cubic Ni₄AuS₈ in F4̄3m / r2SCAN / unscreened intraband plasma energy 2.20 eV / first (lowest) plasmon energy 21.02 eV / −Re(ε)/Im(ε) at a wavelength of 633 nm 0.02 / fraction of incident sunlight absorbed by an opaque specimen 50 % / T_lum (film thickness 10 nm) 35 % / interband ε_2 averaged over 800–2500 nm 23